Crystal  Symmetry  Case  Theory  Remark  me* [m_0]
monoclinic bismuth antimonate  P2_1/c, No. 14  biaxially strained by -3% in the (001) plane  GGA-PBEsol  -  0.43
BaSc2ZrO6  P4/mmm  -  GGA-PBE  -  0.77
orthorhombic PbAg2GeTe4  Ama2, No. 40  -  AM05  -  0.34
monoclinic FeRbTe2  C2/c, No. 15  biaxially strained by -1.5% in the (100) plane  GGA-PBE  doubtful: the gap is so narrow that the bands may be inverted  1.96
rhombohedral hafnium silicate  R-3m, No. 166  -  vdW-DF  -  0.88
orthorhombic InB3N3P  Pmm2, No. 25  -  SCAN  doubtful  0.60
tetragonal KCsHCl  P4mm, No. 99  [001] axis strained uniaxially by +1.2%  LDA  -  0.81
trigonal Mo2SeS3  P3m1, No. 156  biaxially strained by -0.8% in the (0001) plane  LDA  -  0.57
orthorhombic Zr2CaSrO6  Imm2, No. 44  -  LAK  -  0.75
monoclinic VNb2TaO10  Pm, No. 6  at 3 gigapascals  r²SCAN  doubtful  1.44
SnGeSi2O8  C2  -2.4% biaxial strain in the (100) plane  GGA-PBE  -  0.61
CdZnSnO4  Pmc21  at 16 GPa  GGA-PBE  -  0.18
monoclinic hafnia  -  at 3 gigapascals  WC  -  1.23
InGaSSe  -  sheet, -0.5% biaxial strain in its plane  GLLB-SC  -  0.25
WSSe  -  sheet, +3% uniaxial strain in its plane, at right angles to a shortest lattice vector, other dimensions held  GFN1-xTB (tight binding)  -  0.42
Hf2ZrGeO8  P2  -  r²SCAN  -  1.20